Computed values

## YCuSc4S8 (R3m)
r2SCAN + SOC results
Eg (r2SCAN+SOC): 1.22 eV

## Cu3PSe3S (Cm)
r²SCAN results
elastic stiffness C46: -0.8 GPa